Computed values

HISS predicts that Re on Ga's site in wurtzite GaN (space group P63mc) (net spin 1 μB at charge +3 and 2 μB at charge +2) has a mass-weighted displacement ΔQ between the charge states (+3/+2) of 1.36 amu^½ Å and a largest displacement of an atom between the charge states (+3/+2) of 0.08 Å. r2SCAN meta-GGA gives the Ta_Ge defect in α-Ge (N↑ − N↓ equivalent to 1 μB at q = 0 and 2 μB at q = -1) a mass-weighted displacement ΔQ between the charge states (0/-1) of 1.01 amu^½ Å and a largest displacement of an atom between the charge states (0/-1) of 0.02 Å. HSE06 hybrid DFT gives the Fe_i defect in 4H-SiC (space group No. 186) (N↑ − N↓ equivalent to 1 μB at q = -1 and 0 μB at q = -2) a mass-weighted displacement ΔQ between the charge states (-1/-2) of 0.76 amu^½ Å and a largest displacement of an atom between the charge states (-1/-2) of 0.06 Å. HISS predicts that the V_Zn defect in InGaZnO4 (indium gallium zinc oxide) (space group No. 10) (no cation disorder, net spin moment per supercell 1 μB in charge state +1 and 0 μB in charge state 0) (remark: one charge is never the lowest (negative U)) has a mass-weighted displacement ΔQ between the charge states (+1/0) of 3.23 amu^½ Å and a largest displacement of an atom between the charge states (+1/0) of 0.26 Å. r2SCAN meta-GGA gives a vacancy of O in α-quartz SiO2 (space group P3221) (net spin 1 μB at charge +1 and 0 μB at charge 0, in a metastable form at charge +1) (remark: one charge is never the lowest (negative U)) a mass-weighted displacement ΔQ between the charge states (+1/0) of 2.89 amu^½ Å and a largest displacement of an atom between the charge states (+1/0) of 0.32 Å. DD-r²SCAN predicts that the Se_O defect in sapphire (Al2O3) (N↑ − N↓ equivalent to 1 μB at q = +5 and 0 μB at q = +4) (remark: it has rearranged away from the named sites; an unsure charge correction) has a mass-weighted displacement ΔQ between the charge states (+5/+4) of 2.68 amu^½ Å and a largest displacement of an atom between the charge states (+5/+4) of 0.25 Å. HSE06 hybrid DFT gives the Ru_i defect in monoclinic HfO2 (space group No. 14) (total magnetic moment 0 μB for q = 0 and 1 μB for q = -1, metastable configuration at q = 0) (remark: one charge is never the lowest (negative U)) a mass-weighted displacement ΔQ between the charge states (0/-1) of 4.44 amu^½ Å and a largest displacement of an atom between the charge states (0/-1) of 0.55 Å. HSE06 hybrid DFT predicts that the Li_Ga defect in β-Ga2O3 (space group No. 12) (Ga site type: 4 × O at mean 1.84 Å, spin polarization 3 μB at q = +1 and 2 μB at q = 0, metastable minimum used for q = 0) (remark: the spin is unsure) has a mass-weighted displacement ΔQ between the charge states (+1/0) of 2.36 amu^½ Å and a largest displacement of an atom between the charge states (+1/0) of 0.17 Å. r2SCAN meta-GGA predicts that a vacancy of Si in beta-Si3N4 (space group P63/m) (net spin 0 μB at charge -2 and 1 μB at charge -3) has a mass-weighted displacement ΔQ between the charge states (-2/-3) of 4.04 amu^½ Å and a largest displacement of an atom between the charge states (-2/-3) of 0.89 Å. HSE06 hybrid DFT predicts that the Mo_C defect in cubic diamond (C) (N↑ − N↓ equivalent to 0 μB at q = +2 and 1 μB at q = +1) has a mass-weighted displacement ΔQ between the charge states (+2/+1) of 5.50 amu^½ Å and a largest displacement of an atom between the charge states (+2/+1) of 0.53 Å. HSE06 hybrid DFT predicts that interstitial H atom in the vicinity of the a-Al2O3/a-SiO2 interface (site in a-Al2O3 at 4.9 Å from interface no. 2, bound to 1 O in the +1 state and to 2 Al in the -1 state) (remark: one site in one model; a metastable level; includes a wider rearrangement of the stack; the H stays a proton, with its electrons on the stack's own atoms; not converged with the cell's size; this method missed its lab check; includes rebonding) has a mass-weighted displacement ΔQ between the charge states (0/-1) of 17.2 amu^½ Å. r2SCAN meta-GGA predicts that Sb on Si's site next to a vacancy of Si in diamond cubic Si (space group Fd-3m) (net spin 1 μB at charge 0 and 0 μB at charge -1, in a metastable form at charge 0) (remark: the spin is unsure; may be a broken-symmetry spin state; it has rearranged away from the named sites) has a mass-weighted displacement ΔQ between the charge states (0/-1) of 8.39 amu^½ Å and a largest displacement of an atom between the charge states (0/-1) of 0.68 Å. HISS gives the O_P defect in 3C-GaP (N↑ − N↓ equivalent to 0 μB at q = +1 and 1 μB at q = 0) (remark: this level is far from its measurements) a mass-weighted displacement ΔQ between the charge states (+1/0) of 3.65 amu^½ Å and a largest displacement of an atom between the charge states (+1/0) of 0.40 Å. HSE06 hybrid DFT gives interstitial H near the interface of nitrided SiO2 on 4H-SiC(11-20) (site in a-SiO2 at 1.5 Å from interface no. 2, bound to 1 N in the +1 state and to 1 Si in the -1 state) (remark: one site in one model; its depth differs with its charge; this method missed its lab check; includes rebonding) a mass-weighted displacement ΔQ between the charge states (+1/-1) of 8.5 amu^½ Å. HISS gives the Fe_i defect in zinc-blende Si0.5Ge0.5 (chemically ordered alloy, total spin moment of 3 μ_B in the +1 charge state and 2 μ_B in the 0 charge state) a mass-weighted displacement ΔQ between the charge states (+1/0) of 1.53 amu^½ Å and a largest displacement of an atom between the charge states (+1/0) of 0.12 Å. r2SCAN meta-GGA predicts that the C_i defect in wurtzite AlN (total magnetic moment 0 μB for q = +2 and 1 μB for q = +1, metastable configuration at q = +2) has a mass-weighted displacement ΔQ between the charge states (+2/+1) of 3.55 amu^½ Å and a largest displacement of an atom between the charge states (+2/+1) of 0.57 Å.